| Crystal | Space group | Case | Theory | Remark | Mean electron mass [electron masses] |
|---|---|---|---|---|---|
| GaCdAgTe2Se | Cc, no. 9 | - | r²SCAN | - | 0.07 |
| TaNa2CsSeS3 | Cm, no. 8 | - | mTASK | - | 1.47 |
| YInCu2Sn2S6 | C2 | - | SOGGA11 | - | 0.46 |
| Al2InNP2 | I-4m2, no. 119 | - | GGA-PBEsol | - | 0.08 |
| GeBiTe3 | P-31m, no. 162 | 2D slab, 1 ML | rVV10 | - | 0.11 |
| PH4Br | P4/nmm | - | rVV10 | - | 0.44 |
| potassium lithium scandium chloride (K2LiScCl6) | I4/m, no. 87 | - | GGA-PBEsol | doubtful | 2.85 |
| calcium magnesium vanadium oxide (Ca2MgV2O8) | R-3m, no. 166 | - | GGA-PBEsol | - | 2.09 |
| tantalum iridium aluminum antimonide (Ta2Ir2AlSb) | I-42d, no. 122 | - | HSEsol | doubtful | 0.30 |
| InGaAl6P4As4 | Imm2 | - | r²SCAN | - | 0.31 |
| magnesium molybdenum tungsten nitride (Mg2MoWN4) | C2/m, no. 12 | - | GGA-PBEsol | - | 0.62 |
| Y3GaAl3N7 | Cm | - | r²SCAN | - | 0.31 |
| sodium calcium bismuth hydride (NaCa3Bi2H) | Immm, no. 71 | - | LDA | - | 0.55 |
| nickel niobium oxide (NiNbO4) | I4_1md, no. 109 | - | GGA-PBEsol | doubtful | 2.25 |
| CdAg2SiS4 | I-42m, no. 121 | - | r²SCAN | - | 0.21 |
| thallium copper bismuth chloride (TlCuBiCl6) | C2, no. 5 | - | GAM | - | 1.75 |